{"formula": "Y₂Pd₅Si₂", "sg": "P4/mmm", "xc": "HSE06 hybrid DFT", "computed band gap [eV]": 0.0}
{"formula": "Po₂Bi₂S", "sg": "R3̄m", "xc": "HSE06+D3", "computed band gap [eV]": 0.2}
{"formula": "YAu", "case": "film with its surfaces parallel to the (100) planes, about 11 Å thick", "xc": "HSE06 hybrid DFT", "computed band gap [eV]": 0.0}
{"formula": "RhAu₃Cu₄(100)", "sg": "C2/m", "case": "10.0 Å film", "xc": "N12", "computed band gap [eV]": 0.0}